At the r²SCAN level, the (101) surface of Tl₂TiO₃ (thallium titanium oxide) in Pnma (Tl-terminated, with Tl and O beneath) shows an outer atoms move out from slab middle (Tl) of 0.02 Å.
According to r2SCAN with HSE06 band edges, Er on La's site in La2MgNiO6 in R-3 (in the growth that favours it most) (remark: further charges may be stable) has a formation energy with Fermi level in mid gap of 0.98 eV.
According to HSE06, a random substitutional alloy of InAlSb (37.8% In) in F-43m has a calculated band gap of 1.52 eV.
According to r2SCAN+rVV10, a random alloy of CdTe0.114S0.886 in F-43m has a mixing energy of 11.3 meV/atom, an interaction parameter of 0.223 eV per shared site, a density of 4.97 g/cm³ and a volume above Vegard's law of -0.3 %.
At the HSE06 level, the (110) surface of Ti₃Sn₇O₂₀ (titanium tin oxide) in Cmmm (terminated by 5 O, with Ti₂Sn₃ beneath, from the bulk band edges) shows an ionization energy of 8.89 eV.
According to r²SCAN, α-GdB₃O₆(10-1) surface (terminated by 2 O, with B beneath, from the bulk band edges) has an electron affinity of 2.56 eV.
At the r2SCAN+rVV10 level, a self-trapped hole polaron in KSb (potassium antimonide) in P2₁/c (remark: no self-trapped carrier was found) shows a trapping energy of 0.00 eV.
At the r2SCAN+rVV10 with HSE06 band edges level, Ag on Hg's site in beta-HgS in F-43m (in the growth that favours it most) shows a formation energy with Fermi level in mid gap of 0.80 eV.
According to r2SCAN+U, a neutral O vacancy in BaCo(PO₄)₂ in C2/m (Wyckoff position 4i (0.32, 0, 0.88), O-rich limit) has a formation energy of 0.74 eV.
According to r²SCAN, the (001) surface of SrIr₂As₂ (strontium iridium arsenide) in I4/mmm (terminated by half a layer of Sr, with As beneath) has an outer atoms move out from slab middle (Sr) of -0.52 Å.
According to r2SCAN+U, the (10-11) surface of NiPdF₆ (nickel palladium fluoride) in R-3 (terminated by half a layer of Ni, with F beneath, from the bulk band edges) has an ionization energy of 9.72 eV.
At the r²SCAN level, a random substitutional alloy of GdTa₀.₆₂₅Nb₀.₃₇₅O₄ in C2/c shows a mean sizes of spin moments in atomic spheres (Gd) of 6.88 μB.
According to HSE06, the (001) surface of LaCrS3 in Pnma (ending in S over La, from the bulk band edges) has an electron affinity of 3.95 eV.
According to r²SCAN, the (010) surface of KNdW₂O₈ (potassium neodymium tungsten oxide) in C2/m (Nd-terminated, with 2 O and W beneath) (remark: 4f levels left out) has a filled surface states above valence top of 0.21 eV, an empty surface states below conduction bottom of 0.15 eV and a tensile surface stress averaged over directions of -0.2 N/m.
At the r²SCAN level, the (0001) surface of TiCoGe (titanium cobalt germanide) in P-62m (Co₃Ge₂-terminated, with Ti₃Ge beneath and, on the other side, Ti₃Ge-terminated, with Co₃Ge₂ beneath) shows a mean surface energy of 2.36 J/m² and a mean tensile surface stress averaged over directions of 0.6 N/m.
According to HSE06, a Ru interstitial in tetragonal ZrO₂ (remark: further charges may be stable) has a zero phonon line (electron capture at charge +3) of 3.56 eV, a relaxation energy (electron capture at charge +3) of 0.95 eV, a mean phonon energy (electron capture at charge +3) of 70 meV, a lower bound on the Huang Rhys factor (electron capture at charge +3) of 13.6, a classical barrier to nonradiative capture (electron capture at charge +3) of 1.81 eV and an emission peak if radiative (electron capture at charge +3) of 2.62 eV.